DFT results

Formula & Method & Remark & Result \\
\hline
VS$_{2}$–TiS$_{3}$ monolayer interface & r2SCAN+rVV10 & - & unrelaxed separation energy per unit area 0.309 J m⁻²; interlayer distance 3.291 Å; contact work function 5.667 eV; vacuum level change (sheet-covered minus bare surface) -0.139 eV \\
Zn(0001)/SrUO$_{4}$(01$\bar{1}$2) & r2SCAN+rVV10 & this method failed a lab check: work of separation & work of interfacial separation 0.80 J m⁻² \\